Crystal	Space group	System	Theory	Remark	Result
Al1 Ga1 P2	#156	substitutional carbon on the phosphorus site (site 4 of 6), substitution level 1/18	LDA	-	cell parameter a 3.781 Å; lattice parameter c 18.79 Å; average of the 4 shortest interatomic distances from the doping site 2.007 Å; change in average atomic volume -2.613 %
sodium yttrium fluoride (NaYF₄)	#166	substitutional titanium on the yttrium site, substitution level 1/4	r²SCAN	doubtful: it includes the strain energy of another functional's geometry	energy of substitution 3.85 eV
C1 Ge1 Si4 (010)	#44	5.4 Å slab	LDA	-	E_surf 1.50 J/m²
Pb4 S3 Se1 Sn1 Te1	#44	-	PET-MAD-S 1.6 (machine-learned potential)	-	highest Gamma-point phonon wavenumber of the calculated cell 216.2 cm^-1
Al4 Ga1 Sb5	#160	substitutional selenium on the antimony site (site 3 of 5), substitution level 1/20	r²SCAN	-	calculated ε(lowest unoccupied) − ε(highest occupied) 0.000 eV
Sb4 Se3 Te3	#12	-	PBEsol	-	cell parameter a 19.57 Å; length of lattice vector b 4.143 Å; lattice parameter c 7.183 Å; density 6.352 g/cm3; nearest-neighbor distance averaged over all atoms 2.883 Å; lattice angle β of the conventional cell 96.54 °
Mo1 Se2 Te2 W1	#187	substitutional phosphorus on the selenium site, 25% P doping	LDA	-	calculated ε(lowest unoccupied) − ε(highest occupied) 0.000 eV
Al2InGaO6	R3	neutral O vacancy (3-fold site), 40-atom cell	r2SCAN0	-	calculated width of the largest electronic gap close to EF 4.305 eV; calculated ε(lowest unoccupied) − ε(highest occupied) 4.305 eV
GST124 (GeSb₂Te₄)	#160	substitutional gold on the germanium site, substitution level 1/4	rev-vdW-DF2	-	cell parameter a 4.258 Å; change in average atomic volume -1.944 %
LaAu2	-	(110) film, about 8 Å thick, with Zn for the outermost Au	PBEsol	-	density of states within about 0.2 eV of the Fermi energy 0.760 states/eV per atom
Cl9 Cs3 P2	#164	-	r²SCAN	-	cell parameter a 7.407 Å; lattice parameter c 8.880 Å
As3 Hg4 Rb1	#123	-	MACE-MPA-0 (machine-learned potential)	doubtful: it relaxed to a cell whose proportions differ from the given one's by over 8%	formation energy from the elements -0.01 eV per atom
LaIrSi3	I4mm	(100) surface, 4.3 Å film	PBE	-	E_surf 1.30 J/m²
Sc6Al3InN10	Amm2	-	r²SCAN	doubtful	hole eff. mass (directional harmonic avg.) 0.494 m0
La1 O8 Si2 Ta1 (100)	#119	3.4 Å slab	PBEsol	-	EA 4.96 eV
AlP	-	sheet	PBEsol	-	mean 2D Young's modulus 56.15 N/m